one Au atom on defect-free freestanding single-layer 1T-HfSe₂ (at the site with the largest binding energy) was studied in r²SCAN+rVV10 (remark: the spin state depends on the k-mesh), where its Hirshfeld moment of Au equals 0.04 μB.